Computed values

compound; symmetry; case; functional; result; experimental value
SnMoO4; No. 88; -; r2SCAN+rVV10; net spin moment 0.00 μ_B/atom; -
RbAgO2; No. 63; -; r2SCAN+rVV10; "D_calc 4.62 g/cc; formation energy ΔE_cp relative to the most competing phases 9 meV/atom; cohesive energy E_c 3.20 eV/atom"; -
SrCdSn2O6; No. 12; -; a calculation of effective masses (r2SCAN on HSE06's structure, without spin-orbit coupling); "lowest hole effective mass in any crystal direction 1.60 m₀; effective hole mass m_h* along the direction of largest mass 29.56 m₀; vertical energy spacing from the valence band edge to the next band below 0.42 eV; minimum energy separation to the next conduction band for states near the CBM 3.74 eV; smallest energy separation to the next band among states near the valence band maximum 0.11 eV"; -
BaPbSn2; No. 166; -; r²SCAN; net spin moment 0.00 μ_B/atom; -
ZnIn2I4; No. 4; -; HSE06; calculated bandgap 2.79 eV; -
BaNbO2N; No. 26; -; r2SCAN+rVV10; "min. optical phonon freq. 93 cm⁻¹; highest Γ-point phonon frequency including LO–TO splitting 974 cm⁻¹"; -
Tl2Se3(PF6)2; No. 1; -; HSE06; calculated bandgap 2.51 eV; -
stannic sulfide (SnS2); No. 163; -; r2SCAN+rVV10; "D_calc 4.15 g/cc; formation energy ΔE_cp relative to the most competing phases 14 meV/atom; cohesive energy E_c 3.71 eV/atom"; "SnS2 (P-3m1): cohesive energy 3.49 eV per atom (heats of formation); SnS2 (α): density 4.5 g/cm³"
hexagonal osmium diboride; -; wavelength: 208, thickness: 10; r²SCAN; "smallest eigenvalue of the plasma frequency tensor 3.18 eV; ratio of the second-largest to the largest principal plasma energy 0.62; reflectance at 208 nm 47 %; plasmonic quality factor −ε_1/ε_2 at 208 nm 0.00; lightness L* 74; CIELAB a* -2"; -
Ca3(BO3)As; No. 167; -; r²SCAN; formation energy from the elements -2.53 eV/atom; -
Rb2SCl6; Fm-3m; -; r2SCAN+rVV10; net spin moment 0.00 μ_B/atom; -
BiAlTeO6; P-31c; -; r²SCAN; high-frequency dielectric constant ε_∞ (r2SCAN) 4.39; -